DFT results

Crystal  Space group  System  Method  Remark  Result
SiO2 on Si(001)  -  Si dangling bond (backed by three Si, a model of the Pb1 centre) near the interface, 0.6 Å into the Si from interface 2, total charge 0, reaction: Si-H + H2O → Si-OH + H2  RPBE  one path at one site in one model; the products have a lower arrangement; not checked against measurements  reverse barrier 1.48 eV; energy change of the reaction (products minus reactants) -0.07 eV
Lu adatom on Al-terminated L12 Al3Lu(110)  -  bulk-terminated, minimum-surface-energy termination  PBEsol  not checked against measurements; its lowest form is Lu on Al's site plus Al adatom; this ideal face wouldn't be stable in equilibrium  effective formation energy E_f,eff at T = 300 °C, referenced to the stoichiometric bulk 0.85 eV
amorphous In-Zn oxide (In:Zn = 5:1)  -  102 O atoms, defect-free, quenched sample 1  r2SCAN  not checked against measurements; a learned potential made the glass  average initial-state O 1s binding energy shift of the 4 atoms bonded to 2 In and 1 Zn, relative to the average over all O atoms -0.20 eV; average initial-state O 1s binding energy shift of the 8 atoms bonded to 2 In and 2 Zn, relative to the average over all O atoms 0.15 eV; mean O 1s core-level binding-energy shift in the initial-state approximation for the 22 sites bonded to 3 In, with respect to the mean of all O sites -0.28 eV; average initial-state O 1s binding energy shift of the 29 atoms bonded to 3 In and 1 Zn, relative to the average over all O atoms 0.06 eV; mean O 1s core-level binding-energy shift in the initial-state approximation for the 34 sites bonded to 4 In, with respect to the mean of all O sites 0.12 eV; average initial-state O 1s binding energy shift of the 3 atoms bonded to 4 In and 1 Zn, relative to the average over all O atoms -0.03 eV
orthorhombic CaPdIn₄  Cmcm  r2SCAN-optimized geometry with lattice parameters a < c < b  r2SCAN + SOC  -  ballistic conductance per unit area across the (111) plane 0.491 ×10¹⁵ S/m²
lanthanum-doped wurtzite AlN (8.33% of cation sites)  -  (0001) film, +1% biaxial strain, one Al₄₄La₄N₄₈ SQS  r2SCAN  the same calculation in r2SCAN+rVV10 missed its lab check  ε∞ perpendicular to c 4.67; high-frequency dielectric constant parallel to the c axis 4.80
a-SiO₂ with an OH site density of 4.1 sites/nm²  -  MoCl5 adsorbed on a full inhibitor layer of 1,2,4-triazole (bound by triazole + OH* → C2H2N3* + H2O; 3.4 per nm²), 10 Pa gas pressure, 1.45 nm² cell  transition-state theory on r2SCAN+rVV10  not checked against measurements; one patch of a glass that a learned potential made; the slab has a lower form; with estimated vibrations  log10 θeq of the intact molecule at 400 °C, neglecting reactions -3.7
Sc at the Σ11 (113)[1-10] symmetric tilt grain boundary in fcc Rh  -  one solute atom per 0.84 nm²  PBEsol  the same calculation in r2SCAN missed its lab check  segregation energy at the preferred site with respect to the substitutional position in bulk Rh (negative = exothermic) -0.27 eV
[TeF₂(OH)₂] in water  -  disphenoidal geometry, multiplicity 1  ωB97M-V/SMD//B3LYP-D4 with no outer waters  -  lowest Te–F WBI 0.45; highest Wiberg bond index (WBI) between Te and F 0.47; Wiberg index W_Te–OH 0.78